At the DFT-PBEsol level, a neutral Ga-on-Al antisite in Ga2Al (P4/mmm) (54-atom cell) shows a density of electronic states g(E) within roughly 0.4 eV on either side of the Fermi level of 0.398 states/eV per atom.

At the WC level, Po3Se (Im-3m, No. 229) (remark: doubtful) shows a mixing enthalpy (reference states: Po and Se, both in space group Pm-3m) of 23.41 meV per atom.

At the BLYP level, Mg incorporated on the Cd sublattice in CdAs2 (I4122, No. 98) (1-in-8 replacement) (remark: doubtful: it includes the strain energy of another functional's geometry) shows a substitution energy of -0.97 eV.

According to DFT-PBEsol, Rh4Ni3Ag (P-4m2, No. 115) has an a of 3.705 Å, a cell parameter along the c axis of 7.445 Å, a density ρ of 11.30 g/cm3, an average distance from each atom to its closest neighbor of 2.605 Å and an average distance between Rh and its 12 nearest neighbours of 2.616 Å.

According to vdW-DF-cx, As incorporated on the Se sublattice (site 3 of 4) in RbSb2Se4 (P-1, No. 2) (1-in-24 replacement) has a calculated max. energy gap near E_F of 1.059 eV and a calculated E_gap (HOMO-LUMO) of 0.000 eV.

At the HSE06+D3 level, HfSn2S3Se3 (R3, No. 146) shows a calculated energy gap of 1.17 eV.

At the DFT-HSE06 level, a sheet of PbSnS2 (P21/c, No. 14) (1L nanosheet) shows a calculated E_g^dir of 2.344 eV.

At the DFT-r2SCAN level, Li substituting for Ga in Zr2GaC (R3m) (1 in 7) shows a density of electronic states g(E) within roughly 0.4 eV on either side of the Fermi level of 0.443 states/eV per atom.

According to r2SCAN+rVV10, the (11-20) surface of PdNiF6 (R-3) (7.4 Å film) has an electron affinity (EA) of 7.62 eV.

At the DFT-r2SCAN level, a (100)-oriented surface of VMoRu (P4/nmm, No. 129) (12.1 Å thick film) shows an average distance from each atom to its closest neighbor of 2.476 Å, a film thickness (nucleus to nucleus) of 10.51 Å and a minimum nearest-neighbour distance of 2.280 Å.

At the DFT (LDA) level, a (001)-oriented surface of Ag4SnSe5 (I4/m, No. 87) (5.5 Å thick film) (remark: doubtful: it includes the strain energy of another functional's geometry) shows a surface energy per unit area of 0.52 J/m2.

According to DFT-r2SCAN, a neutral vacancy on the Ga sublattice in Ca5GaGe2 (I4/mcm, No. 140) (supercell size: 32 atoms) has a density of electronic states g(E) within roughly 0.4 eV on either side of the Fermi level of 0.537 states/eV per atom.

According to DFT-r2SCAN, a (010)-oriented surface of Mg4La2PtPd (Amm2, No. 38) (6.4 Å thick film) has a WF of 3.19 eV.

At the DFT (LDA) level, the (110) surface of Co2Ni3As2 (Ibam) (10.0 Å film) shows a WF of 4.74 eV.

According to DSH, KAg2PSe4 (I-42m, No. 121) has a calculated max. energy gap near E_F of 1.839 eV and a calculated E_gap (HOMO-LUMO) of 1.839 eV.

At the DFT-PBEsol level, calcite-type InBO3 shows an enthalpy of formation of -2.10 eV atom⁻¹.